{"compound": "KHfO₃", "space_group": "C2/m", "method": "DFT-PBEsol", "remark": "doubtful", "mean electron mass [electron masses]": 2.32}
{"compound": "Ti₂Ru₃Al", "space_group": "P4/mmm", "system": "(001) biaxial strain, ε = +1.2%", "method": "AM05", "volume [Å³ per atom]": 14.0}